Simulation summary

hexagonal BaHgSn in P63/mmc by r2SCAN -> states at the Fermi level 0.087 per eV per atom